1. near-interfacial V_O in a stack of nitrided SiO₂ on the polar basal planes of 4H-SiC, in amorphous SiO₂, 4.3 Å from interface 2 (nitrided SiO₂ on C-face 4H-SiC(0001̄)), site bonded to 2 Si: TASK (remark: one site in one model; a metastable level in HSE06; not converged with the cell's size; the same calculation in HSE06 missed its lab check) transition level above valence band of 4H-SiC (+2/+1) 0.65 eV